Calculated properties

- the gas-phase reaction GaBr3(C2H4) → GaBr3 + C2H4: ωB97M(2)//PBE0-D3(BJ) (remark: this method missed its lab check; a ligand is only loosely held) bond strength as the dissociation enthalpy at T = 298 K 37.5 kJ/mol
- clean (0001) facet of Ru, reaction HfCp(NMe2)3 → C11H22HfN3* + H* (by C-H scission; HfCp(NMe2)3 = (cyclopentadienyl)tris(dimethylamido)hafnium) at a full inhibitor layer of diethyl sulfide (bound by Et2S → C2H5S* + C2H5*; 2.5 per nm²), cell footprint 1.57 nm²: r2SCAN+rVV10 (remark: an unconfirmed saddle; the inhibitors move aside, over an unknown barrier) reacting C-H distance at the transition state 1.64 Å, reacting H-Ru distance at the transition state 1.73 Å, reacting C-Ru distance at the transition state 2.43 Å
- an isolated pair of neutral Br and Re atoms, lowest electronic state found: scalar-relativistic r2SCAN energy difference ΔE between the second-lowest and lowest electronic configurations found at a separation of 1 Å 0.33 eV, energy difference ΔE between the second-lowest and lowest electronic configurations found at a separation of 1.1 Å 0.18 eV, energy difference ΔE between the second-lowest and lowest electronic configurations found at a separation of 1.3 Å 0.82 eV, energy difference ΔE between the second-lowest and lowest electronic configurations found at a separation of 1.4 Å 0.22 eV, energy difference ΔE between the second-lowest and lowest electronic configurations found at a separation of 1.5 Å 0.03 eV, energy difference ΔE between the second-lowest and lowest electronic configurations found at a separation of 1.6 Å 0.13 eV
- GaN(10-10) with all outermost Ga and N atoms singly capped by F and H respectively, etch step *NH + HBr(g) → Br (on 1 Ga) + *NH-H (HBr splitting its H-Br bond), computational cell spanning 0.99 nm² in the surface plane: r2SCAN+rVV10 (remark: not checked against measurements) E_a (from the adsorbed state) 1.87 eV, transition-state energy minus the sum of the isolated reactant energies 1.37 eV, back-reaction barrier 0.56 eV
- amorphous Ga-Zn oxide (Ga:Zn = 1:1), O atom (bonded to 2 Ga and 1 Zn; 2.89 Å from the defect) at an O vacancy holding two H (charge 0; as two H on metals; the missing O was bonded to 2 Ga and 2 Zn; nearest metals Ga at 1.9 Å, Zn at 2.3 Å, Zn at 2.7 Å, Zn at 3.0 Å and Ga at 3.0 Å): LAK on r2SCAN geometries (remark: such values missed their lab check; a learned potential made the glass) ¹⁷O quadrupolar coupling constant C_Q 4.70 MHz
- TiCl4 adsorbate on the (110) face of fluorinated rutile GeO2, 5.6 terminal F/nm² and 5.6 bridging F/nm², undissociated, 0.93 molecules/nm²: r2SCAN+rVV10 in VASP (remark: not checked against measurements; depends on the slab's thickness) electronic adsorption energy ΔE_ads, exothermic negative -0.41 eV
- clean Cu(111) single-crystal surface, ordered monolayer of the carboxylic acid C3H6O2 (R-COOH → RCOO* + ½ H2, R = ethyl), Γ = 4.55 molecules nm⁻², 1/cell: BEEF-vdW on rev-vdW-DF2 geometries (remark: not checked against measurements) ΔE_rxn per molecule (vs uncoated surface + gas, negative if favourable) -0.52 eV, work function Φ of the uncoated substrate 4.98 eV
- gaseous Rh(NMe2)2, name: bis(dimethylamido)rhodium: PBE0-D3(BJ)//ωB97X-D3(BJ) relative electronic energy of the quartet state (doublet = 0) 0.45 eV
- AlNi [Pm-3m, #221], cobalt incorporated on the nickel sublattice (Co(Ni)): DFT-r2SCAN (remark: it's magnetic in only some functionals) relaxation volume in a 216-site supercell 0.1 Å^3, shortest defect–Al distance 2.48 Å, Bader charge on the Co point-defect atom -1.97 e, Co defect site moment along the supercell's total magnetic moment 1.13 μB
- ZnO, gold incorporated on the zinc sublattice (Au(Zn)), charge 0, spin 1/2, about Cs symmetry, nucleus: O with 4 Zn at 1.98 Å, 3.23 Å from the atom with the most spin: r2SCAN on HSE06 geometries (remark: rough, as it's sensitive to the k-mesh; in a test radical the isotropic part was over 25% off the all-electron value) isotropic hyperfine interaction with the oxygen-17 nucleus -7.90 MHz, anisotropic ¹⁷O hyperfine coupling constant b (A∥ = a + 2b) -1.25 MHz
- gaseous WOCl4: PBE0-D3(BJ) W-L bond length (L bound through O) 1.662 Å, W-L bond length (L bound through Cl) 2.281 Å, intrinsic atomic orbital (IAO) charge of the central W atom 1.54 e, atoms-in-molecules (AIM) charge of the central W atom 2.67 e
- amorphous In-Zn oxide (In:Zn = 1:1), O atom (bonded to 2 In and 2 Zn; 3.41 Å from the defect) at an O vacancy holding one H (charge +1; as H on metal; the missing O was bonded to 1 In and 3 Zn; nearest metals Zn at 1.9 Å, In at 1.9 Å, Zn at 2.1 Å, Zn at 2.6 Å and Zn at 3.3 Å): DFT-r2SCAN (remark: such values missed their lab check; a learned potential made the glass) ¹⁷O quadrupolar coupling constant C_Q 1.44 MHz, quadrupolar asymmetry parameter η_Q 0.56
- gas-phase dissociative electron attachment e⁻ + Rh(thd)(CO) → Rh(CO) + thd⁻, thd: 2,2,6,6-tetramethyl-3,5-heptanedionato: r2SCAN-D4//ωB97X-D3(BJ) (remark: not checked against measurements) thermodynamic threshold energy at 0 K 0.97 eV
- F–Si(100)(2×1) with one Si–F bond per dimer atom, C atom (bonded to 3 H and N; one of 2 alike) of intact adsorbed SiMe3(NMe2), coverage = 0.85/nm2: r2SCAN ΔSCF on r2SCAN+rVV10 geometries (remark: not checked against measurements) C 1s core-electron binding energy (CEBE) relative to that of C with 3 H and one N as bonded neighbours in the free Me3SiNMe2 molecule 0.92 eV, initial-state shift ΔE_init(C 1s) relative to C bonded to 3 H and N in a free Me3SiNMe2 molecule 2.57 eV, final-state contribution to the C 1s core-level shift relative to C bonded to 3 H and N in gas-phase SiMe3(NMe2) -1.65 eV
- W_6/β-Mo2N(001) (bare surface), putative global minimum, unreacted with the surface: r2SCAN+rVV10 (remark: this method missed its lab check; rests on an intact structure that is metastable against reacting with the surface; the slab's magnetism may be an artefact) energy per atom to break the cluster up completely into isolated adatoms on the surface 1.13 eV, energy cost of splitting off one atom as an isolated adatom 1.44 eV, ΔE per atom relative to bulk metal 1.90 eV, energy released per atom on forming the adsorbed cluster from free gas-phase atoms (positive if exothermic) 6.45 eV, E_4 + E_2 − E_N (adsorbed clusters, N the total number of atoms) 2.23 eV, E_3 + E_3 − E_N (adsorbed clusters, N the total number of atoms) 2.62 eV
- AlAs, cobalt incorporated on the aluminum sublattice (Co(Al)), most stable configuration of each charge state: DD-r2SCAN (remark: not checked against measurements) V_rel (q = 0) -2.2 Å^3, dE_f/dε for biaxial strain in the (001) plane, tension positive, q = 0 11 meV/%, strain sensitivity of the defect formation energy under [110] uniaxial tensile stress, signed minimum over orientations (q = 0) -16 meV/%, rate of change of the formation energy with uniaxial-stress tensile strain along [110], q = 0, highest value over orientations 27 meV/%
- B in place of one Si atom 0.6 Å below the Si-terminated hexagonal MoSi2(10-11) surface: rev-vdW-DF2 B z-coordinate relative to the top atoms of the clean slab (positive towards vacuum) -1.19 Å, shift of B from its lattice site 0.65 Å, shortest B–Si distance 2.11 Å, shortest B–Mo distance 2.27 Å, Bader net atomic charge Q(B) -0.79 e, greatest distance moved by a host atom 0.14 Å
- gas-phase dissociative electron attachment e⁻ + InH2Et → InHEt + H⁻: B2GP-PLYP-D3(BJ)//ωB97X-D3(BJ) (remark: not checked against measurements) thermodynamic threshold energy at 0 K 2.40 eV
- InGaZnO4 (amorphous, quench rate = 270 K/ps), In atom (bonded to 5 O; 3.78 Å from the defect) at interstitial H (charge -1; as H on metal; nearest metals In at 1.7 Å, Zn at 3.0 Å, Ga at 3.2 Å, Zn at 3.4 Å and Zn at 3.5 Å): HSE06 on r2SCAN geometries (remark: such values missed their lab check, which had only other elements; a learned potential made the glass; usually not the lowest form at this charge) ¹¹⁵In nuclear quadrupole coupling constant (C_Q) -247 MHz
- wurtzite BeO with Zn on 33.3% of the cation sites, stress-free, one quasi-random Be32Zn16O48 cell: DFT-r2SCAN (remark: not checked against measurements) k_t^2 1.3 %
- ZrO2:Ge (Pca2₁, Ge on 6.25% of cation sites), (111) film with ε_xx = ε_yy = -2% in the film plane, one Zr30Ge2O64 SQS supercell, all polar units switched together via the tetragonal phase: DFT (LDA) (remark: the same calculation in r2SCAN+rVV10 missed its lab check; real films switch at far lower fields) theoretical intrinsic coercivity from the steepest slope of the polarization-reversal path, forward 11.8 MV/cm, intrinsic coercive field for backward switching, from the steepest slope of the energy path 13.7 MV/cm
- TiN(100) (clean surface), reaction acetone → C3H6O* (in which its C bonds to the surface's N), cell footprint 1.16 nm²: r2SCAN+rVV10 C–N separation at the saddle point for the bond that forms 2.02 Å, lower limit of the transition-state imaginary frequency 281 cm⁻¹
- 2 H added to a Ga vacancy near the interface of a-Al2O3 deposited on a-InGa3Zn2O8, d_int = 2.2 Å (in a-InGa3Zn2O8, from interface #1): HISS (remark: one site in one model; includes a wider rearrangement of the stack; not checked against measurements) E_reaction (passivation, H2 reservoir) at E_F = E_midgap of amorphous InGa3Zn2O8, negative for exothermic -4.36 eV
- clean (110) facet of W, reaction [S]* + Ta(NtBu)(NMe2)3 → NMe2* + [S]Ta(NtBu)(NMe2)2 (Ta(NtBu)(NMe2)3 = (tert-butylimido)tris(dimethylamido)tantalum) at a full inhibitor layer of butanethiol (bound by BuSH → C4H9* + S* + ½ H2; 2.7 per nm²), less one molecule per cell,, cell footprint 1.48 nm²: r2SCAN+rVV10 (remark: not checked against measurements) transition-state level, with the zero of energy at the separated reactants -0.53 eV, activation barrier relative to the adsorbed state 0.57 eV, E(separated products) − E(separated reactants) 2.78 eV